Calculated properties

Task: estimate the HSE06+D3 result for trigonal Se [P3121] (-0.75% uniaxial strain along [1-100]).
Answer: lowest optical phonon at the zone centre (negative if imaginary) 86.94 cm⁻¹